First-principles data

Ni4Cu3 (space group I4/mmm); hybrid DFT (HSE06); theoretical band gap: 0.00 eV
tantala (space group I4/mmm); TPSS; theoretical band gap: 1.74 eV; vs experiment: Ta2O5 (phase not stated): band gap 4.0 eV (approximate)
MgY₂SnO₆ (space group P6̄m2), on the lattice of MgSc2SnO6; DFT (r2SCAN); theoretical band gap: 1.26 eV
Ba₃GaO (space group Pm3̄m); MN12-SX; theoretical band gap: 0.00 eV
Sc3SbO3 (space group C2/m); hybrid DFT (HSE06); theoretical band gap: 0.00 eV
IrNi₃Cu₃Al (space group R3m); DFT-PBEsol; theoretical band gap: 0.00 eV
Ti₃S₄SeTe (space group P3m1), on the lattice of Hf3S4SeTe; HSE06+D3(BJ); theoretical band gap: 0.00 eV
Ru2AgCu4 (space group R3m), +1.5% biaxial strain in the (0001) plane; DFT-PBEsol; theoretical band gap: 0.00 eV